Simulation summary

Q: What does r2SCAN on HSE06 geometries give for the scandium-vacancy pair (Sc_{Zr}–V_{O}) in monoclinic zirconium oxide [P21/c] (charge +2, spin 1/2, on the O site with 3 Zr at a mean 2.09 Å, about C1 symmetry, nucleus: Zr with 7 O at 2.04 to 2.28 Å, 4.66 Å from the atom with the most spin) (remark: the isotropic part lacks core polarization; in a test radical the isotropic part was over 25% off the all-electron value)?
A: The ⁹¹Zr anisotropic hyperfine coupling constant b (A∥ = a + 2b) is -1.40 MHz.